Computed values

crystal  case  functional  remark  result
the intermediate in the aqueous cleavage of the B-F bond of [B(OH)3-F]⁻ by water  3 further explicit waters, in pure water, dissociative path; at this point: with the bond broken and nothing in its place  B3LYP-D4/C-PCM  -  B-F distance (bond to the leaving group) 3.415 Å
CCHCH2CHC on the (111) surface of iridium  -  rev-vdW-DF2  -  net Bader charge on the adsorbate -0.60 e; work function change on adsorption (one adsorbate per 1.03 nm²) -0.88 eV; highest harmonic wavenumber of the adsorbate 3033 cm-1
splitting of the Si–Si bond of the SiGe model cluster Si(GeH3)2(OH)-SiH3 on reaction with the F⁻ anion under aqueous conditions  associative pathway, 3 additional explicit waters, etchant concentration 1 mol/L  PBE0-D3(BJ)/SMD//B3LYP-D4  this method missed its lab check; the change with temperature is unreliable  log10 of the Eyring rate per bond in s⁻¹ (80 °C, 1 mol/L of etchant) 0.0
the gas-phase dissociative ionization e⁻ + SiH(vinyl) → Si(vinyl) + H⁺ + 2 e⁻  -  PBE0-D3(BJ)//ωB97X-D3(BJ)  not checked against measurements  thermochemical threshold energy at 0 K 16.67 eV
the reaction SiH2CH3* → CH3* + SiH2* on Ru(0001)  -  harmonic transition-state theory on rev-vdW-DF2  this method missed its lab check on barriers; a bond is so stretched that an adsorbate may be little more than its pieces; the barrier may be far too high, as the path may not begin at the reactant's lowest pose  log10 of the forward rate constant in s⁻¹ (200 °C) 0.7; log10 of the forward rate constant in s⁻¹ (300 °C) 2.7; log10 of the forward rate constant in s⁻¹ (400 °C) 4.1
the product complex of the gas-phase abstraction MoO2Br2 + H → MoO2Br + HBr  doublet  PBE0-D3(BJ)//ωB97X-D3(BJ)  not checked against measurements  enthalpy at 298 K relative to the separated reactants -57.7 kJ/mol
dissociative electron capture by gaseous CrOBr to give CrO⁻ and atomic bromine  -  ωB97M-V//ωB97X-D3(BJ)  not checked against measurements; a ground state's spin is unsure  thermochemical threshold energy at 0 K 2.48 eV
gas-phase ion-pair formation e⁻ + Mo(NtBu)2H → Mo(NtBu)2⁺ + H⁻ + e⁻  -  B2GP-PLYP-D3(BJ)//ωB97X-D3(BJ)  not checked against measurements; spin-contaminated  thermochemical threshold energy at 0 K 9.14 eV
low-density a-InGaZnO4 (ρ = 5.24 g/cm³)  O atom (bonded to 2 Ga and 1 Zn at 1.83 to 1.97 Å), sample 5, generated by quenching, no defect introduced  r²SCAN  such values missed their lab check; a learned potential made the glass  quadrupole coupling C_Q of ¹⁷O 4.74 MHz; field-gradient asymmetry η 0.66
5-layer stack of WSe2 in AbA BcB CbC AcA CbC stacking  bottom-up stacking notation, uppercase anions  r²SCAN+rVV10  not checked against measurements  conduction band minimum relative to the vacuum above (at 0.53 of the way from Γ to K) -3.839 eV; share of the conduction band minimum on layer 1 from the bottom 9 %; share of the conduction band minimum on layer 2 from the bottom 23 %; share of the conduction band minimum on layer 3 from the bottom 31 %; share of the conduction band minimum on layer 4 from the bottom 28 %; share of the conduction band minimum on layer 5 from the bottom 8 %
gas-phase dissociative ionization e⁻ + SiMe2(NMe2)2 → SiMe2(NMe2) + NMe2⁺ + 2 e⁻  -  CCSD(T)//ωB97X-D3(BJ)  not checked against measurements; a ground state's spin is unsure; the ion is taken intact, though it has a lower isomer  thermochemical threshold energy at 0 K 13.10 eV
clean (100)-oriented TiN surface  surface Ti atom (bonded to 5 N, and to 2 C of the adsorbate; 0.4 Å above the adsorbate-free surface's top heavy atom) beside intact adsorbed 3-hexyne, adsorption density 0.86 nm⁻²  RPBE ΔSCF on r²SCAN+rVV10 geometries  its lab check passed, but had no case like this; a bond of the surface opens  core-level Ti 2p3/2 binding-energy shift (relative to the substrate's own line) 0.00 eV
appearance of I⁺ from gaseous MoOI2 under electron impact (co-products: MoOI + 2 e⁻)  -  r²SCAN-D4//ωB97X-D3(BJ)  not checked against measurements; includes a large, rough spin-orbit shift  thermochemical threshold energy at 0 K 13.55 eV
[Bi(HO2)2(H2O2)(OH)] dissolved in water  distorted seesaw, singlet, ligand bound by 2 O and 1 OH, protonated at O ×3 and coordinated O; ligand, in any protonation state: peroxide  ωB97M-V/SMD//B3LYP-D4 with no outer waters  -  HOMO energy -9.715 eV; LUMO energy (may be a diffuse state) 0.529 eV; continuum solvation energy -152.8 kJ/mol; dipole moment 7.41 D
gas-phase dissociation Ru(CO)2(PMe3) → Ru(CO)(PMe3) + CO  -  B2GP-PLYP-D3(BJ)//ωB97X-D3(BJ)  not checked against measurements; a ground state's spin is unsure  bond dissociation energy at 0 K 1.98 eV
isolated neutral V–Ge atom pair  lowest-energy electronic state found  scalar-relativistic r²SCAN  -  highest occupied orbital energy (1.2 Å apart) -3.93 eV; highest occupied orbital energy (1.3 Å apart) -3.61 eV; highest occupied orbital energy (1.4 Å apart) -3.84 eV; highest occupied orbital energy (1.5 Å apart) -4.22 eV; highest occupied orbital energy (1.6 Å apart) -4.40 eV; highest occupied orbital energy (1.8 Å apart) -4.63 eV